{"compound": "Al3P2Sb", "space_group": "P3m1", "method": "PET-OMat-S (machine-learned potential)", "volume [Å³/atom]": 23.7}